Computed values

crystal	symmetry	method	remark	net spin moment [μ_B/atom]
LuCoMnSi2	I-4m2	r2SCAN+rVV10	-	0.7
CoAgCu	No. 156	DFT-r2SCAN	not the ground state	0.6